HSE06 ΔSCF on r2SCAN+rVV10 geometries predicts that a Mo atom (bonded to 2 O and 2 Cl) of intact adsorbed MoO2Cl2 on pristine p(2×2)-reconstructed Si(100) with buckled dimers (coverage 0.85 per nm²) (remark: not checked against measurements; at best metastable, as a reacted form is lower; less sure, as electrons probably drifted into a level that the hole pulls down; about the mean of a spin-split line; less sure for a transition metal in a compound) has an E$_B$(Mo 3d5/2) − E$_B$(Mo 3d5/2, Mo bonded to 2 O and 2 Cl in MoO$_2$Cl$_2$ gas) of -5.27 eV.
PBEsol ΔSCF on r2SCAN+rVV10 geometries gives a Mo atom (in ClMoO2; bonded to 2 O and Cl, and to 2 Cu of the surface) of the adsorbed product of the step MoO2Cl2 → MoO2Cl* + Cl* on uncovered (110) face of copper (coverage 0.93 per nm²) (remark: not checked against measurements; not fully relaxed in its magnetic state; the product may have lower forms; less sure for a transition metal in a compound) a work-function-corrected Mo 3d5/2 BE shift (adsorbate-free surface Φ added) relative to Mo coordinated by 2 O and 2 Cl in gas-phase MoO$_2$Cl$_2$ of -5.65 eV.
r2SCAN ΔSCF on r2SCAN+rVV10 geometries gives a Mo atom (in Cl2MoO; bonded to O and 2 Cl, and to 2 Si and 2 Ti of the surface) of reacted MoOCl4 (split into Cl2Mo (on Si and Ti), O (on Si and Ti) and 2 × Cl (on Ti)) on bare C54-TiSi2(001) (coverage 0.64 per nm²) (remark: not checked against measurements; the thin slab distorts; the surface is metastable, as it has a lower form; other products may be lower; less sure for a transition metal in a compound) a ΔBE(Mo 3d5/2) vs. Mo bonded to O and 4 Cl in MoOCl$_4$(g) (adsorbate-free surface work function added) of -8.65 eV, an initial-state part of the Mo 3d5/2 shift (relative to Mo bonded to O and 4 Cl in gaseous MoOCl4, after adding the adsorbate-free surface's work function) of -5.28 eV and a final-state (screening) part of the Mo 3d5/2 shift (relative to Mo bonded to O and 4 Cl in gaseous MoOCl4, after adding the adsorbate-free surface's work function) of -3.37 eV.